Calculated properties

Compound & System & Functional & Remark & Adsorbed-product state energy with respect to the isolated reactants [eV] \\
\hline
amorphous HfO2 with 6.7 OH/nm² & reaction O-H* + Y(MeCp)3 → O-Y(MeCp)2* + MeCpH (Y(MeCp)3 = tris(methylcyclopentadienyl)yttrium) at a full inhibitor layer of butanethiol (bound by BuSH + OH* → C4H9S* + H2O; 3.3 per nm²), cell footprint 1.19 nm² & rev-vdW-DF2//r2SCAN+rVV10 & not checked against measurements; a spectator ligand has slipped on or left its metal; a surface atom is drawn up, over an unknown barrier; one patch of a glass that a learned potential made & 0.88 \\